DFT results

* AlRh2Sc (space group Fm-3m, cubic): r²SCAN calculated density 7.80 g/cm³, decomposition energy (negative if stable) -24 meV/atom, cohesive energy E_c 5.79 eV per atom, D(E_F) 0.12 per eV per atom